Simulation summary

Compound & Space group & System & Theory & Remark & Calculated largest energy gap near the Fermi level [eV] & Calculated energy gap between occupied and unoccupied states [eV] \\
\hline
SbTeBr & #12 & tellurium-site bismuth (Bi_Te), 1 in 12 & rVV10 & doubtful: the moment doesn't fit the electron count, so bands are partly filled on this k-mesh & 0.412 & 0.000 \\